First-principles data

BiSbSeTe2 (space group R3m), sheet, 2 layers | PBE+D3(BJ) (remark: doubtful) | ionization potential: 4.83 eV